First-principles data

Task: estimate the r²SCAN result for an O atom (bonded to 1 Ga and 2 Zn; to 1 Ga and 3 Zn without the defect; 3.91 Å from the defect) at interstitial H (charge -1; as a hydroxyl; nearest metals Ga at 2.4 Å, Zn at 2.6 Å, Ga at 2.6 Å, In at 2.7 Å and In at 2.9 Å) in a-InGaZnO4 (cooling rate 3 K/ps) (remark: not checked against measurements; a learned potential made the glass; metals trap two of the electrons, and in HSE06 such forms are almost never as stable as charge +1; includes a lasting rearrangement of the glass; without the cell's charged background, about 0.2 eV higher per unit of positive charge; with the core hole its sign may differ).
Answer: initial-state O 1s binding-energy shift (relative to its element's mean in the defect-free film) -0.49 eV and initial-state O 1s binding-energy shift (relative to the same atom without the defect) -0.21 eV